| crystal | space group | method | minimum phosphorus–sulfur bond distance d_min [Å] | minimum gadolinium–sulfur bond distance d_min [Å] | minimum potassium–sulfur bond distance d_min [Å] |
|---|---|---|---|---|---|
| Gd3 K3 P4 S16 | C2/c | r²SCAN+rVV10 | 2.02 | 2.78 | 3.16 |